DFT results

Task: estimate the r2SCAN meta-GGA result for tetragonal Sc$_{4}$TiN$_{5}$ (I4/m).
Answer: mass per unit volume 4.54 g/cm3, energy relative to competing phases 7 meV per atom, crystal binding energy relative to isolated atoms 6.60 eV atom⁻¹ and density of states at the Fermi energy 0.17 per eV per atom

Task: estimate the r2SCAN meta-GGA result for hexagonal Sc$_{4}$TaN$_{5}$ (P6$_{3}$/mmc).
Answer: mass per unit volume 6.47 g/cm3, energy relative to competing phases 9 meV per atom, crystal binding energy relative to isolated atoms 6.86 eV atom⁻¹ and density of states at the Fermi energy 0.06 per eV per atom

Q: What does r2SCAN+rVV10 give for monoclinic Ag$_{3}$BiTe$_{4}$ (C2/m)?
A: The mass per unit volume is 7.42 g/cm3, the energy relative to competing phases is 48 meV per atom, the crystal binding energy relative to isolated atoms is 2.84 eV atom⁻¹ and the density of states at the Fermi energy is 0.06 per eV per atom.

Task: estimate the rev-vdW-DF2 result for monoclinic BiScTe$_{3}$ (P2/m).
Answer: mass per unit volume 6.52 g/cm3 and energy relative to competing phases 42 meV per atom

Q: What does r2SCAN meta-GGA give for rhombohedral Sb$_{8}$Te$_{9}$ (R$\bar{3}$m)?
A: The mass per unit volume is 6.13 g/cm3, the energy relative to competing phases is -2 meV per atom, the crystal binding energy relative to isolated atoms is 2.51 eV atom⁻¹ and the density of states at the Fermi energy is 0.01 per eV per atom.

Task: estimate the r2SCAN meta-GGA result for tetragonal Mo$_{2}$RuB$_{2}$ (P4/mnc).
Answer: mass per unit volume 9.51 g/cm3, energy relative to competing phases 27 meV per atom, crystal binding energy relative to isolated atoms 6.38 eV atom⁻¹ and density of states at the Fermi energy 0.31 per eV per atom

Q: What does r2SCAN meta-GGA give for orthorhombic La$_{2}$IrO$_{6}$ (P2$_{1}$2$_{1}$2$_{1}$)?
A: The mass per unit volume is 7.06 g/cm3, the energy relative to competing phases is -42 meV per atom and the crystal binding energy relative to isolated atoms is 6.04 eV atom⁻¹.

Q: What does r2SCAN+rVV10 give for trigonal Zr$_{9}$Cu$_{2}$Bi$_{6}$ (P312) (no spin)?
A: The mass per unit volume is 9.52 g/cm3, the crystal binding energy relative to isolated atoms is 5.03 eV atom⁻¹ and the density of states at the Fermi energy is 0.54 per eV per atom.